{"compound": "hexagonal Zr5Sn3B", "space_group": "P63/mcm", "method": "r²SCAN", "E_form [eV per atom]": -0.74}
{"compound": "rhombohedral PbBi2Po4", "space_group": "R-3m", "method": "r²SCAN+rVV10", "E_form [eV per atom]": -0.20}